a-InGaZnO4 (cooling rate 270 K/ps), O atom (bonded to 3 In; to 4 In without the defect; 3.50 Å from the defect) at interstitial H (charge -1; as H on metal; nearest metals Zn at 1.7 Å, In at 1.8 Å, Ga at 2.5 Å, Zn at 3.3 Å and Zn at 3.3 Å); LAK on r2SCAN geometries (remark: such values missed their lab check; a learned potential made the glass; usually not the lowest form at this charge; the sign means little, as η is near 1); ¹⁷O NMR quadrupolar coupling parameter C_Q -3.63 MHz